Computed values

rev-vdW-DF2 with spin-orbit coupling predicts that an AbA BcB-stacked MoS₂ bilayer at 0° twist (biaxial strain of -4%, stacking sequence read from the bottom up, capital letters denote anions) (remark: not checked against measurements) has a splitting of the top two valence bands at K of 51 meV and a mean electrostatic potential at the upper layer's atoms minus the lower's of -44.6 mV.
HSE06 on r2SCAN+rVV10 geometries gives an AbA BcB-stacked WSe₂ bilayer at 0° twist (biaxial strain of +1%, stacking sequence read from the bottom up, capital letters denote anions) (remark: not checked against measurements) a splitting of the top two valence bands at K of 54 meV and a mean electrostatic potential at the upper layer's atoms minus the lower's of -46.6 mV.
rev-vdW-DF2 with spin-orbit coupling predicts that the AbA BcB stacking state of parallel-aligned bilayer H-MoTe₂ (biaxial strain of +1%, stacking sequence read from the bottom up, capital letters denote anions) (remark: not checked against measurements) has a splitting of the top two valence bands at K of 76 meV and a mean electrostatic potential at the upper layer's atoms minus the lower's of -60.9 mV.